Simulation summary

| Compound | Space group | Theory | f → unoccupied band transition energy within Hubbard-I [eV] |
|---|---|---|---|
| Sm2O3 | Ia-3 | PBEsol | 6.6 |